With DFT-PBEsol, we obtain for neutral V_O (next to 2 Mg and 4 Zn) in monoclinic ordered Mg0.6Zn0.4O in C2/m (30-atom supercell) a calculated width of the largest electronic gap close to E_F of 1.982 eV and a calculated gap between the highest occupied and lowest unoccupied levels of 1.982 eV. Calculations on triclinic AgCuILiS3Te in P1 with DFT (r2SCAN) (remark: doubtful: it includes the strain energy of another functional's geometry) yield a formation energy per atom of -0.43 eV per atom.